First-principles data

- amorphous SiO$_{2}$ with 4.1 OH per 100 Å² of surface, MoF6 adsorbed on a full inhibitor layer of trimethoxy(propyl)silane (bound by Si(nPr)(OMe)3 + H* → SiC5H13O2* + CH4O; 2.8 per nm²), less one molecule per cell,, cell footprint 1.45 nm²: transition-state theory on HSE06-D3(BJ)//r2SCAN+rVV10 (remark: not checked against measurements; one patch of a glass that a learned potential made; the slab has a lower form; with estimated vibrations) Arrhenius activation energy of molecular desorption (400 °C) 0.39 eV, log10 of the rate constant of molecular desorption in s⁻¹ (250 °C) 11.5, log10 of the rate constant of molecular desorption in s⁻¹ (400 °C) 12.4, log10 of the rate constant of molecular desorption in s⁻¹ (550 °C) 12.9
- clean (110) surface of tungsten, (cyclopentadienyl)tris(dimethylamido)hafnium adsorbed on a full inhibitor layer of HCOOH (bound by HCOOH → CHO2* + ½ H2; 7.4 per nm²), less one molecule per cell,, cell footprint 1.48 nm²: transition-state theory on optB88-vdW//r2SCAN+rVV10 (remark: not checked against measurements; with estimated vibrations) Arrhenius activation energy of molecular desorption (250 °C) 1.06 eV, log10 of the rate constant of molecular desorption in s⁻¹ (150 °C) 6.4, log10 of the rate constant of molecular desorption in s⁻¹ (250 °C) 8.9, log10 of the rate constant of molecular desorption in s⁻¹ (350 °C) 10.5
- amorphous Si3N4 with 4.3 NH2 and 4.3 NH per nm², HfCl4 adsorbed on a full inhibitor layer of benzoic acid (bound by PhCOOH + NH2* → C7H5O2* + NH3; 4.3 per nm²), less one molecule per cell,, 1.16 nm² cell: transition-state theory on ωB97M-V//r2SCAN+rVV10 (remark: not checked against measurements; one patch of a glass that a learned potential made; the slab has a lower form; with estimated vibrations) Arrhenius activation energy of molecular desorption (250 °C) 0.62 eV, log10 of the rate constant of molecular desorption in s⁻¹ (150 °C) 9.1, log10 of the rate constant of molecular desorption in s⁻¹ (250 °C) 10.6, log10 of the rate constant of molecular desorption in s⁻¹ (350 °C) 11.5
- amorphous Al2O3 with 7.2 OH per nm², MoO2Br2 adsorbed, 1.11 nm² cell: transition-state theory on ωB97M-V//r2SCAN+rVV10 (remark: not checked against measurements; includes a surface proton's move; one patch of a glass that a learned potential made; the slab has a lower form) Arrhenius activation energy of molecular desorption (250 °C) 1.66 eV, log10 of the rate constant of molecular desorption in s⁻¹ (150 °C) -1.4, log10 of the rate constant of molecular desorption in s⁻¹ (250 °C) 2.4, log10 of the rate constant of molecular desorption in s⁻¹ (350 °C) 4.9, log10 of the rate constant of molecular desorption in s⁻¹ (450 °C) 6.7
- amorphous HfO2 with 6.7 OH per nm², ethanethiol adsorbed, 1.19 nm² cell: transition-state theory on ωB97M-V//r2SCAN+rVV10 (remark: not checked against measurements; one patch of a glass that a learned potential made) Arrhenius activation energy of molecular desorption (250 °C) 0.89 eV, log10 of the rate constant of molecular desorption in s⁻¹ (150 °C) 6.2, log10 of the rate constant of molecular desorption in s⁻¹ (250 °C) 8.3, log10 of the rate constant of molecular desorption in s⁻¹ (350 °C) 9.7, log10 of the rate constant of molecular desorption in s⁻¹ (450 °C) 10.6
- bare Ru(0001), (cyclopentadienyl)trimethoxohafnium adsorbed on a full inhibitor layer of acetylacetone (enol) (bound by Hacac → C5H7O2* + ½ H2; 2.5 per nm²), 1.57 nm² cell: transition-state theory on rev-vdW-DF2//r2SCAN+rVV10 (remark: not checked against measurements; with estimated vibrations) Arrhenius activation energy of molecular desorption (250 °C) 0.63 eV, log10 of the rate constant of molecular desorption in s⁻¹ (150 °C) 10.7, log10 of the rate constant of molecular desorption in s⁻¹ (250 °C) 12.2
- clean (111) surface of copper, dichlorobis(cyclopentadienyl)hafnium adsorbed on a full inhibitor layer of acetic acid (bound by AcOH → C2H3O2* + ½ H2; 6.7 per nm²), less one molecule per cell,, cell footprint 1.48 nm²: transition-state theory on optB88-vdW//r2SCAN+rVV10 (remark: not checked against measurements; the inhibitors move aside, over an unknown barrier; with estimated vibrations) Arrhenius activation energy of molecular desorption (250 °C) 0.66 eV, log10 of the rate constant of molecular desorption in s⁻¹ (150 °C) 9.7, log10 of the rate constant of molecular desorption in s⁻¹ (250 °C) 11.2, log10 of the rate constant of molecular desorption in s⁻¹ (350 °C) 12.3